Calculated properties

r²SCAN+rVV10 run on Ga3AsTe2Se (space group Pmm2) finished: density = 5.41 g/cm³, cohesive energy = 3.29 eV/atom
DFT (r2SCAN) run on Sc3Mn18Sn19 (space group C2/m) finished: density = 7.32 g/cm³, energy above competing phases = 32 meV/atom, cohesive energy = 3.42 eV/atom, states at Fermi level = 0.62 per eV per atom
DFT (r2SCAN) run on cubic MnAs (space group Fm-3m) finished: density = 6.04 g/cm³, energy above competing phases = 49 meV/atom, cohesive energy = 3.45 eV/atom, states at Fermi level = 0.30 per eV per atom [experiment: MnAs (P63/mmc): density 6.17 g/cm³ (powder, 293 K)]
DFT (r2SCAN) run on rhombohedral SrLa3W3ReN12 (space group R3) finished: density = 9.01 g/cm³, energy above competing phases = 37 meV/atom
DFT (r2SCAN) run on monoclinic Sr4Bi2O (space group P2_1/c) finished: density = 5.51 g/cm³, energy above competing phases = 47 meV/atom, cohesive energy = 3.75 eV/atom
DFT (r2SCAN) run on rhombohedral Mg2Ti3Pt21Cu2 (space group R-3m) finished: density = 17.62 g/cm³, energy above competing phases = 19 meV/atom, cohesive energy = 5.80 eV/atom, states at Fermi level = 0.78 per eV per atom
DFT (r2SCAN) run on rhombohedral ScTiC2 (space group R-3m) finished: density = 4.28 g/cm³, energy above competing phases = 157 meV/atom, cohesive energy = 6.62 eV/atom, states at Fermi level = 0.44 per eV per atom
r²SCAN+U run on triclinic KCu3Ni3Sc(P2O7)4 (space group P1) finished: density = 3.90 g/cm³
r²SCAN0 run on orthorhombic CsAg7Bi8F32 (space group Immm) finished: density = 7.07 g/cm³, energy above competing phases = 35 meV/atom
DFT (LDA) run on Pt2CuHg2 (space group Cmmm) finished: density = 17.58 g/cm³, states at Fermi level = 0.35 per eV per atom
r²SCAN+rVV10 run on monoclinic Li2BiTaO6 (space group P2/c) finished: density = 7.24 g/cm³, energy above competing phases = 45 meV/atom, cohesive energy = 5.25 eV/atom
DFT (r2SCAN) run on tetragonal Y2Pd5Si2 (space group P4/mmm) finished: density = 8.25 g/cm³, energy above competing phases = 75 meV/atom, cohesive energy = 5.13 eV/atom, states at Fermi level = 0.51 per eV per atom
DFT (r2SCAN) run on orthorhombic LaHfTi2Ta3N10 (space group Amm2) finished: density = 8.54 g/cm³, cohesive energy = 6.81 eV/atom
r²SCAN+rVV10 run on orthorhombic AgAlI4 (space group Pnma) finished: density = 4.66 g/cm³, cohesive energy = 2.72 eV/atom
r²SCAN+rVV10 run on thortveitite-type Y2Si2O7 finished: density = 4.04 g/cm³, energy above competing phases = -23 meV/atom, cohesive energy = 7.03 eV/atom [experiment: density 4.05 g/cm³ (keiviite, monoclinic, thortveitite group)]
r²SCAN+rVV10 run on orthorhombic HfSnS3 (space group Pnma) finished: density = 5.52 g/cm³, energy above competing phases = -12 meV/atom, cohesive energy = 5.18 eV/atom [experiment: density 5.578 g/cm³ (orthorhombic, calculated from X-ray cell)]